First-principles data

amorphous SiO2 with 4.1 OH per nm², etch step (*O)3SiF + SF4(g) → (*O)2SiF2 + *OSF3 (SF4 breaking the Si-O back bond), at the Si that starts bonded to F at 1.58, O at 1.60, O at 1.61 and O at 1.63 Å, whose 1.60 Å bond breaks, 1.45 nm² cell
functional: r2SCAN+rVV10
remark: one patch of a glass that a learned potential made; one site of one small amorphous model; the reference surface relaxed to a lower form; the surface is metastable, as it has a lower form
highest occupied level of the slab (before the step, relative to vacuum): -8.31 eV
lowest unoccupied level of the slab (before the step, relative to vacuum): -2.09 eV
change in the cell's outward dipole (with the products adsorbed, from the surface before the step): 0.36 e Å

β-Si3N4(0001) surface with 6.0 NH2 groups and 6.0 NH groups per nm², etch step (*N)2(*NH)Si(OH) + HCOOH(g) → (*N)(*NH)Si(OCHO)(OH) + *NH (HCOOH breaking the Si-N back bond (to *N)), 1.50 nm² slab model
functional: r2SCAN+rVV10
highest occupied level of the slab (before the step, relative to vacuum): -4.49 eV
lowest unoccupied level of the slab (before the step, relative to vacuum): -0.58 eV
change in the cell's outward dipole (with the products adsorbed, from the surface before the step): -0.13 e Å